First-principles data

DFT-HSE06 gives the silicon interstitial in cubic calcium difluoride (CaF2) in Fm-3m (at the energy minimum of the migration path) (remark: a rival form or path lies close; not checked against measurements) a lowest principal value of the force dipole tensor at defect charge q = 0 (positive when it dilates the crystal) of 16.5 eV, a P_2 (q = 0), elastic dipole tensor eigenvalue with P_1 ≤ P_2 ≤ P_3 (positive for expansion) of 16.8 eV and a largest principal value of the elastic dipole tensor in charge state 0 (positive for lattice expansion) of 19.4 eV.
DFT-r2SCAN predicts that a Zn atom (bonded to 4 O; 2.59 Å from the defect) at interstitial H (charge -1; as H on metal; nearest metals Zn at 1.8 Å, In at 2.0 Å, Zn at 2.6 Å, Ga at 2.8 Å and Ga at 2.9 Å) in amorphous In-Ga-Zn oxide (In:Ga:Zn = 1:3:2) (remark: not checked against measurements; a learned potential made the glass; usually not the lowest form at this charge; without the cell's charged background, about 0.2 eV higher per unit of positive charge; with the core hole its sign may differ) has a ΔE_B(Zn 1s, initial state) with respect to the pristine-film Zn average of 0.15 eV and a Zn 1s BE shift (initial state only, same atom, defective minus pristine) of -0.09 eV.
RPBE//rev-vdW-DF2 predicts that the reaction SiF* + H* → HF* + Si* on Co/Si-terminated CoSi2(110) has a barrier height from the separately adsorbed reactants of 2.31 eV.
optB88-vdW//rev-vdW-DF2 gives SiClF2 adsorbed on Ti5Si3(0001) exposing both Si and Ti atoms (remark: the same calculation in rev-vdW-DF2 missed its lab check; the program warned about an electronic state) a formation energy referenced to gas-phase HF, SiH4, HCl and H2 of -5.42 eV.
HSE06 on r²SCAN geometries predicts that an O atom (bonded to 3 In and 1 Zn; 2.81 Å from the defect) at interstitial H (charge -1; as a hydroxyl; nearest metals Zn at 2.4 Å, In at 2.5 Å, Zn at 2.8 Å, Zn at 2.8 Å and Zn at 2.9 Å) in amorphous In-Zn-O with In:Zn = 2:1 (remark: such values missed their lab check; a learned potential made the glass; it may ionize in a larger cell; metals trap two of the electrons, and in HSE06 such forms are almost never as stable as charge +1; includes a lasting rearrangement of the glass; the sign means little, as η is near 1) has a C_Q (e²qQ/h) of ¹⁷O of 1.86 MHz.
harmonic transition-state theory on RPBE//rev-vdW-DF2 gives the reaction Ir(CH2CHCHCH2)(Cp)* + O* → Ir(cyclo[CCHCHCHCH])(CH2CHCHCH2)* + OH* on Ir(100) a log10 of the forward rate coefficient in s⁻¹ per surface site at 200 °C, for unit coverages of the reactants of 9.7, a log10 of the forward rate coefficient in s⁻¹ per surface site at 300 °C, for unit coverages of the reactants of 10.1 and a log10 of the forward rate coefficient in s⁻¹ per surface site at 400 °C, for unit coverages of the reactants of 10.5.
HSE06 ΔSCF on r²SCAN+rVV10 geometries predicts that a Ta atom (in C12H29N3Ta; bonded to 3 N, and to 3 O of the surface) of the adsorbed product of the step O-H* + Ta(NtBu)(NEt2)3 → O-Ta(NtBu)(NEt2)2* + HNEt2 on hydroxylated (0001) surface of α-Al2O3 with a bridging OH density of 15.3 nm⁻² (adsorption density 0.73 nm⁻²) (remark: not checked against measurements; the product may have lower forms; less sure for a transition metal in a compound) has a core-level Ta 4f7/2 binding-energy shift (relative to Ta bonded to 4 N in gaseous Ta(NtBu)(NEt2)3) of -0.51 eV.
rev-vdW-DF2 predicts that Al(CH3)2F adsorbed on Al/Ru-terminated RuAl(110) (remark: this method missed its lab check; some starts fell apart, so it may be short-lived) has an adsorbate binding energy (negative = attractive) of -1.80 eV and a formation energy (reference phases: Al(s), CH4(g), HF(g), H2(g)) of -1.90 eV.
r²SCAN ΔSCF on r²SCAN+rVV10 geometries gives a surface Si atom (bonded to Cl and 2 Ge, and to O of the adsorbate; 1.7 Å below the adsorbate-free surface's top heavy atom) beside reacted N2O (split into N2 (with no bond to the surface) and O (on Si)) on Si0.5Ge0.5(100)-(2×1), with one Cl on each dimer atom (coverage 0.82 per nm²) (remark: one random arrangement of the alloy; other products may be lower) a Si 2p3/2 binding energy (referenced to the vacuum level of the adsorbate-free surface, calibrated to one measured line) of 106.89 eV, a XPS chemical shift of Si 2p3/2 from the substrate component of 1.58 eV, a Si 2p3/2 core-level shift excluding final-state screening, relative to the same line of the substrate of 0.99 eV and a final-state contribution to the Si 2p3/2 core-level shift relative to the substrate peak of 0.59 eV.
HSE06 ΔSCF on r²SCAN+rVV10 geometries predicts that an N atom (bonded to 2 C and Hf) of intact adsorbed HfCp(NMe2)3 on clean bixbyite In2O3(111) surface (adsorption density 0.56 nm⁻²) (remark: its lab check passed, but had no case like this; at best metastable, as a reacted form is lower) has a N 1s binding energy (referenced to the vacuum level of the adsorbate-free surface, calibrated to one measured line) of 402.76 eV.
rev-vdW-DF2 predicts that CuCp adsorbed on Al/Cu-terminated η2-CuAl(001) (axes b < c < a) has a q_Bader(ads) of -0.54 e, a Δφ on adsorption at 1.23 nm² per adsorbate of -0.25 eV and a highest adsorbate normal-mode frequency (harmonic approximation) of 3155 cm-1.
rev-vdW-DF2 gives an ordered monolayer of the phosphonic acid C7H9O3P (R-PO(OH)2 → RPO3H* + ½ H2, R = benzyl) on (111) face of bare gold (remark: not checked against measurements; without the herringbone reconstruction; a small difference, which magnifies errors) an incremental reaction energy per added molecule (3.43 → 3.92 nm⁻², negative if exothermic) of -0.2 eV and an incremental reaction energy per added molecule (3.92 → 4.58 nm⁻², negative if exothermic) of -0.8 eV.
RPBE//rev-vdW-DF2 predicts that CHC(ads) on N-precovered Rh(111) with an N areal density of 6.0 × 10^14 cm⁻² (surface cell area 1.01 nm²) (remark: the same calculation in rev-vdW-DF2 missed its lab check on clean surfaces; the layer has a lower arrangement that the search missed) has an energy of formation from CH4(g) and H2(g) of 4.06 eV and an adsorption energy relative to that on the clean surface (positive = destabilized) of 0.86 eV.
r²SCAN+rVV10//rev-vdW-DF2 gives the reaction Al(C2H5)3* → Al(C2H5)2* + C2H5* on Al-terminated θ-CuAl2(001) precovered with 1.1 iPr-amd per nm² (1.83 nm² cell, iPr-amd: N,N'-diisopropylacetamidinate) (remark: the same calculation in rev-vdW-DF2 missed its lab check on clean surfaces' barriers; no saddle was found on the path) a maximum energy along the proposed reaction path, relative to the gas-phase reactant of -1.08 eV.
rev-vdW-DF2 predicts that intralayer W interstitial in free-standing monolayer 2H-MoS2 (remark: the same atoms are lower as another defect; not checked against measurements) has an E_f(q = 0), μ_W = μ(bcc W) of 4.75 eV.
DFT-r2SCAN predicts that the substitutional Si-Cl pair (both on Mo sites) in cubic molybdenum (Mo) in Im-3m (separated by 3.25 Å, their lattice sites by 3.15 Å, 2 host atoms adjacent to both, 108-site supercell) has a relaxation volume change ΔV_rel on pairing of 0.4 Å³, a max. displacement of a matrix atom of 0.08 Å, a Si Bader charge of -0.56 e, a closest Si-Mo contact of 2.69 Å, an off-center displacement of Si of 0.08 Å and a Cl Bader charge of -0.79 e.